Ce2Rh2Ga [C2/c]; r2SCAN meta-GGA; electric field gradient (EFG) V<sub>zz</sub> at rhodium nuclei 19.0 ×10²¹ V/m²; EFG asymmetry parameter η at the Rh site 0.35; electric field gradient (EFG) V<sub>zz</sub> at gallium nuclei -4.84 ×10²¹ V/m²; EFG asymmetry parameter η at the Ga site 0.01; absolute value of the nuclear quadrupole coupling constant of gallium 20.0 MHz; highest pure quadrupole resonance frequency of gallium 10.0 MHz
perovskite TlCoF<sub>3</sub>; r2SCAN+U; electric field gradient (EFG) V<sub>zz</sub> at fluorine nuclei 8.81 ×10²¹ V/m²; EFG asymmetry parameter η at the F site 0.16
Ca-Zn-Sn compound Ca<sub>3</sub>Zn<sub>2</sub>Sn<sub>3</sub> [#63]; r2SCAN meta-GGA; electric field gradient (EFG) V<sub>zz</sub> at zinc nuclei -1.43 ×10²¹ V/m²; EFG asymmetry parameter η at the Zn site 0.26; absolute value of the nuclear quadrupole coupling constant of zinc 4.22 MHz; highest pure quadrupole resonance frequency of zinc 1.25 MHz
Bi2 C1 Ti4 [#139]; r2SCAN meta-GGA; electric field gradient (EFG) V<sub>zz</sub> at carbon nuclei -0.50 ×10²¹ V/m²; EFG asymmetry parameter η at the C site 0.13; electric field gradient (EFG) V<sub>zz</sub> at bismuth nuclei -2.14 ×10²¹ V/m²; EFG asymmetry parameter η at the Bi site 0.18; absolute value of the nuclear quadrupole coupling constant of bismuth 21.8 MHz; highest pure quadrupole resonance frequency of bismuth 3.63 MHz